DFT results

θ-CuGa2, r2SCAN-optimized geometry by r2SCAN + spin-orbit coupling -> v_F (Fermi-surface average) 12.7 ×10⁵ m/s
aqueous cleavage of the Si-B bond of Si(OH)3-BH3⁻ (a cluster model of boron-doped silicon) by HF, extra explicit H2O: 3, etchant: 1 mol/L, pathway: direct, no adduct by LC-ωPBE-D3(BJ)/SMD//B3LYP-D4 (remark: this method missed its lab check) -> maximum Gibbs energy rise from the reactants or any minimum to a later transition state at 25 °C 75.2 kJ mol⁻¹, common logarithm of the transition-state theory (TST) rate per bond per second in 1 molar etchant at 25 °C -0.4
o-ZrO2 (Pca21) with 6.25 cation % Sr filled layer by layer into adjacent cation planes stacked along [001] and compensating vacancies at 3.12% of the O positions, mechanically free Zr30Sr2O62 cell, single-domain switching, spacer layers turning polar and polar layers nonpolar by r²SCAN (remark: the same calculation in r2SCAN+rVV10 missed its lab check; real films switch at far lower fields) -> ideal coercive field from the steepest point of the switching energy profile, forward 6.3 MV/cm, theoretical intrinsic coercivity from the steepest slope of the polarization-reversal path, backward 5.3 MV/cm
the gas-phase reaction MoOF4 + Si(OH)(CH3)(OSiH3)2 → MoO(OSi(CH3)(OSiH3)2)F3 + HF, second reactant: a molecular model of a silanol beside a methyl; surface modeled: a low-k organosilicate by transition-state theory with Eckart tunneling on PW6B95-D3(BJ)//ωB97X-D3(BJ) (ωB97X-V for some structures) (remark: not checked against measurements) -> log10 of the high-pressure-limit rate constant (cm³ molecule⁻¹ s⁻¹) at 100 °C -16.1, log10 of the high-pressure-limit rate constant (cm³ molecule⁻¹ s⁻¹) at 200 °C -16.1, log10 of the high-pressure-limit rate constant (cm³ molecule⁻¹ s⁻¹) at 300 °C -16.1, log10 of the high-pressure-limit rate constant (cm³ molecule⁻¹ s⁻¹) at 400 °C -16.0
pair of neutral Ti and Mn atoms in vacuum, lowest-lying state found, measured from the free-atom dissociation limit by scalar-relativistic MP2 (remark: not checked against measurements; less sure, as one determinant describes the pair poorly; far from CCSD(T), as second order isn't enough) -> interatomic potential energy U(r) at r = 1.3 Å -1.810 eV, interatomic potential energy U(r) at r = 1.4 Å -6.017 eV, interatomic potential energy U(r) at r = 1.6 Å 2.672 eV, interatomic potential energy U(r) at r = 1.8 Å 1.965 eV
TiO2 in the amorphous state, reaction Ti-O + H2O → Ti-OH + H-O of one molecule with one Ti-O bond, one representative bond, d(Ti–O) = 2.02 Å, forming ∠Ti–O–Ti = 101° and 138°, attacked Ti bound to 6 O, leaving O to 3 Ti by r2SCAN on r2SCAN+rVV10 geometries (remark: not checked against measurements; a learned potential made the glass; other bonds change too; the search is unsure in glasses with a metal) -> reactant complex energy with respect to the isolated molecule and the empty glass 1.23 eV
bare Co(0001), reaction Hf(NMe2)4 → Hf(NMe2)3* + NMe2* (Hf(NMe2)4 = tetrakis(dimethylamido)hafnium) at a full inhibitor layer of 3-hexyne (bound by hexyne → C6H9* + ½ H2; 3.4 per nm²), less one molecule per cell,, 1.47 nm² cell, gas at 10 Pa by transition-state theory on optB88-vdW//r2SCAN+rVV10 (remark: not checked against measurements; from a constrained structure, not a true saddle; the product can fall back, so it assumes a further step that takes 1 s; with estimated vibrations) -> base-10 logarithm of the per-site net rate in s⁻¹ at 150 °C, assuming no competing reactions -25.5, base-10 logarithm of the per-site net rate in s⁻¹ at 250 °C, assuming no competing reactions -24.2, base-10 logarithm of the per-site net rate in s⁻¹ at 350 °C, assuming no competing reactions -23.3
cubic platinum [Fm-3m, No. 225], O atom adsorption on the (111) surface, step-bound O* with 2 Pt of the edge row in its first shell, 1 O* per 8.3 Å of close-packed B step (triangular microfacet), unreconstructed vicinal (332), 12.8 Å terraces by r2SCAN+rVV10 on rescaled PBEsol geometries (remark: not checked against measurements) -> relative energy ΔE with respect to the most favorable terrace site 0.02 eV
gas-phase dissociative electron attachment e⁻ + PH2(SMe) → PH(SMe)⁻ + H by ωB97M-V//ωB97X-D3(BJ) (remark: not checked against measurements) -> thermochemical onset at 0 K 1.85 eV
bare RuAl(110) surface, surface Ru atom (bonded to 6 Al and 4 Ru, and to Si of the adsorbate; 0.1 Å below the adsorbate-free surface's top heavy atom) beside intact adsorbed SiF4, coverage = 1.00/nm2 by r2SCAN+rVV10 (remark: partly dissociated, with a bond stretched by over 18%; at best metastable, as a reacted form is lower) -> smallest bond length d(Ru–Al) 2.57 Å, d_max(Ru–Al) 2.62 Å, shortest Ru–Ru bond 2.86 Å, largest bond length d(Ru–Ru) 3.06 Å, substrate–adsorbate bond distance d(Ru–Si) 2.37 Å
the intermediate in the aqueous cleavage of the Ta-N bond of TaO(OH)2-NHTaO(OH)2 (a cluster model of the oxidised surface of a nitride of Ta) by F⁻, 3 further explicit waters, etchant at 1 mol/L, a path on which the metal first binds the new group; at this point: with the bond whole and a new group other than water on the metal by B3LYP-D4/C-PCM -> tantalum–nitrogen separation along the bond to the leaving group 2.258 Å, length of the new Ta-F bond 1.991 Å, bond angle between the newly attached and departing groups 84 degrees
O-site F in amorphous Ga-Zn mixed oxide ([Ga]:[Zn] = 1:1), at an O site with original bond lengths of 1.80 and 1.83 Å (Ga–O) and 1.95 Å (Zn–O) by r²SCAN (remark: a learned potential made the glass; not checked against measurements; one site in one model; in a larger cell the conduction band may take its electrons) -> (-/+) thermodynamic transition level below the conduction band edge -0.66 eV
free-standing Hf0.5Zr0.5O2 slab (parent phase: tetragonal P42/nmc, orientation: (110), cation layers: 6), indexing cell 3.6 × 3.6 × 5.2 Å, alternate-plane Hf/Zr order, substitution per face: 1 × (2 F for one O) per 26 Å² by one-shot HSE06 on r2SCAN+rVV10 orbitals and geometries (remark: not checked against measurements) -> total energy of the corresponding bulk phase relative to the bulk m-phase (P21/c) 125.9 meV per cation
reaction Al(CH3CH(CH2)CH3)3(g) + RhH(PF3)4(g) → RhAl(s) + 3 CH3C(CH2)CH3(g) + 4 PF3(g) + 2 H2(g) by ωB97M(2) with measured sublimation enthalpies and rev-vdW-DF2's formation energy of the solid (remark: the same calculation in ωB97M-V missed its lab check) -> ΔH_298K for the reaction 2.04 eV
amorphous Si3N4 with 4.3 NH2 and 4.3 NH per nm², p-toluidine adsorbed, 1.16 nm² cell by transition-state theory on optB88-vdW//r2SCAN+rVV10 (remark: not checked against measurements; one patch of a glass that a learned potential made; the slab has a lower form) -> Arrhenius activation energy E_a,des for desorption of the intact molecule, T = 250 °C 0.87 eV, common logarithm of k_des in s⁻¹ for the molecularly adsorbed species leaving intact at 150 °C 7.6, common logarithm of k_des in s⁻¹ for the molecularly adsorbed species leaving intact at 250 °C 9.6, common logarithm of k_des in s⁻¹ for the molecularly adsorbed species leaving intact at 350 °C 10.9, common logarithm of k_des in s⁻¹ for the molecularly adsorbed species leaving intact at 450 °C 11.8
aqueous cleavage of the Zn-O bond of Zn(OH)(H2O)2-OIn(OH)2(H2O) (a cluster model of an oxide of In, Ga, Zn or Sn, such as IGZO or ITO) by acid hydrolysis with H3O⁺, 3 additional explicit water molecules, 1 M etchant, hydrolysis by LC-ωPBE-D3(BJ)/SMD//B3LYP-D4 (remark: this method missed its lab check; includes the metal's uptake of water; the metal may hold too few waters; forms with a further bridge, which can be much lower, were left out) -> ΔG of the reactant complex vs. separated reactants (25 °C) -46.4 kJ mol⁻¹, ΔG_TS relative to the free reactants for Zn–O bond scission at 25 °C -16.8 kJ mol⁻¹, relative free energy of the product complex (PC) at 25 °C, with the sum of the isolated reactants set to zero -33.2 kJ mol⁻¹
clean (110) surface of tungsten, reaction benzotriazole → C6H4N3* + H* (by C-H scission), at a gas pressure of 10 Pa, in a 1.13 nm² simulation cell by transition-state theory on optB88-vdW//r2SCAN+rVV10 (remark: r2SCAN+rVV10 missed its lab check on sticking probabilities; with estimated vibrations) -> activation energy for reaction out of the adsorbed state from the Arrhenius equation at 250 °C 0.65 eV, log10 of the rate constant from the adsorbed state in s⁻¹ at 250 °C 7.0, log10 of the backward rate constant (s⁻¹) at 250 °C 3.1, log10 of the reaction probability at 250 °C 0.0
the gas-phase ion-pair formation e⁻ + OsI4 → OsI3⁺ + I⁻ + e⁻ by CCSD(T)//ωB97X-D3(BJ) (remark: not checked against measurements) -> thermochemical onset at 0 K 7.03 eV
α-quartz silica [P3_221, No. 154], C dopant on a Si site neighboring a Ge dopant on a Si site (C(Si)–Ge(Si)), charge +1, spin 1/2, about C1 symmetry, nucleus: Si with 4 O at 1.61 Å, 4.12 Å from the atom with the most spin by r2SCAN on HSE06 geometries -> integrated spin magnetization in the atom's Voronoi volume 0.000 electrons
cubic Y3InC [Pm-3m, No. 221], r2SCAN-optimized geometry by HSE06 + Boltzmann transport with a constant mean free path (remark: the same calculation in r2SCAN missed its lab check; its Fermi surface is small, so slight doping could change this greatly) -> Hall carrier density at 295 K from the absolute value of the average Hall coefficient 0.0310 ×10²² cm⁻³, Hall mobility per nm of mean free path at 295 K 7.98 cm²/Vs
C [Fd-3m], Mn on C's site, charge -1, no free-carrier scattering, 1e20 defects/cm³ by HSE06 (partly with r2SCAN force constants) + T-matrix and Boltzmann transport (remark: the same calculation in r2SCAN missed its lab check on dopants that give free carriers; from a small supercell, whose images affect the defect strongly) -> average inverse phonon lifetime due to defects at 4 THz 1.0 ns⁻¹, average inverse phonon lifetime due to defects at 6 THz 10 ns⁻¹, average inverse phonon lifetime due to defects at 8 THz 250 ns⁻¹, average inverse phonon lifetime due to defects at 12 THz 97 ns⁻¹, average inverse phonon lifetime due to defects at 16 THz 130 ns⁻¹, average inverse phonon lifetime due to defects at 24 THz 110 ns⁻¹
gallium zinc oxide (amorphous, 1 Ga per 5 Zn), O atom (bonded to 2 Ga and 1 Zn; 3.10 Å from the defect) at an O vacancy holding one H (charge -1; as H on metal; the missing O was bonded to 1 Ga and 2 Zn; nearest metals Zn at 1.8 Å, Zn at 2.1 Å, Zn at 2.7 Å, Zn at 2.7 Å and Ga at 2.9 Å) by r²SCAN (remark: not checked against measurements; a learned potential made the glass; metals trap two of the electrons, and in HSE06 such forms are almost never as stable as charge +1; without the cell's charged background, about 0.2 eV higher per unit of positive charge; with the core hole its sign may differ) -> O 1s XPS binding energy shift (initial-state approximation) referenced to the mean of all O sites in the defect-free film -0.04 eV, ΔE_B(O 1s, initial state) with respect to the same site in the defect-free cell -0.24 eV
vacancy-compensated Gd-doped ZrO2 (monoclinic, P21/c) with 6.25% Gd on cation sites and 1.56% vacancies on O sites, in-plane lattice fixed to the polar phase's (001) plane at -3% biaxial strain, most stable orientation of this phase, one Zr30Gd2O63 special quasirandom structure by PBEsol (remark: not checked against measurements) -> mean static relative permittivity at constant strain 19.3, zero-frequency out-of-plane permittivity, strain-clamped, with the long axis along the film normal and an in-plane twofold axis 16.9, ⟨ε_∞⟩ 5.23, smallest eigenvalue of the static ε_r tensor at zero strain change 16.8, intermediate principal low-frequency dielectric constant at constant strain, ionic plus electronic 19.8, largest principal static relative permittivity ε^S 21.3
gas-phase reaction SiMeCl3 + H2O → SiCl3(OH) + CH4 by transition-state theory on r2SCAN-D4//PBE0-D3(BJ) (remark: not checked against measurements; the barrier from the reactants' complex may be much higher) -> common logarithm of the pseudo-unimolecular rate constant in s⁻¹ at 200 °C with the co-reactant at 100 Pa -16.7, common logarithm of the pseudo-unimolecular rate constant in s⁻¹ at 300 °C with the co-reactant at 100 Pa -13.4, common logarithm of the pseudo-unimolecular rate constant in s⁻¹ at 400 °C with the co-reactant at 100 Pa -11.0